With HSE06 ΔSCF on r2SCAN+rVV10 geometries, we obtain for a surface Zn atom (bonded to 3 O, and to N of the adsorbate; 1.1 Å below the adsorbate-free surface's top heavy atom) beside the adsorbed product of the step O-Sn(iPr)(NMe2)2* + H2O → O-Sn(iPr)(NMe2)(OH)* + HNMe2 (earlier: Sn(iPr)(NMe2)3 binds at O-H and loses NMe2 as HNMe2) on hydroxylated wurtzite ZnO(0001) surface with 5.6 OH per nm² in bridge sites (adsorption density 0.92 nm⁻²) (remark: its lab check passed, but had no case like this; the slab has an unscreened polarization field; the slab's own field lowers the top's lines by roughly 0.2 eV against the substrate's; the product may have lower forms) a Zn 2p3/2 relative binding energy (substrate line set to zero) of 0.31 eV.